Computed values

[HSE] BN (boron nitride) (space group F-43m), magnesium–silicon defect pair (Mg_B–Si_B), charge +1, spin 1/2, about Cs symmetry, nucleus: B with 4 N at 1.53 to 1.56 Å, 1.53 Å from the atom with the most spin, mean of 2 alike (remark: in a test radical the isotropic part was over 25% off the all-electron value): principal ¹¹B hyperfine value (smallest in size) = -15.8 MHz, principal ¹¹B hyperfine value (middle in size) = -19.3 MHz, principal ¹¹B hyperfine value (largest in size) = -22.5 MHz, core-polarization part of the isotropic ¹¹B hyperfine coupling = 1.12 MHz